We ran r2SCAN + T-matrix on a zinc-for-carbon substitution (Zn$_{C}$) in 4H-silicon carbide (4H phase, h site of the C sublattice, +1 charge state, spin moment 3 μ$_B$) (remark: not checked against measurements; the defect's scattering is probably a little low; a weak resonance can come from the cell's size; leaves out scattering by the defect's spin or reorientation) and found that its resonance frequency for phonon scattering is 4.2 THz.